| formula | symmetry | theory | energy of formation [eV/atom] |
|---|---|---|---|
| CdFe3O4 | R-3m | PBEsol | -0.8 |